Simulation summary

With PBEsol on HSE06 geometries, we obtain for a hydrogen interstitial in β-Si3N4 (charge 0, spin 1/2, about C3h symmetry, nucleus: N with 3 Si at 1.74 Å, 2.44 Å from the atom with the most spin, mean of 3 alike) (remark: this charge is never the stable one) a ¹⁴N isotropic hyperfine coupling constant of 4.04 MHz, a ¹⁴N dipolar HFCC A_dip (A∥ = A_iso + 2A_dip) of 2.85 MHz, an e²Qq/h (¹⁴N) of -2.11 MHz and a Voronoi atomic spin population ρ of 0.049 electrons.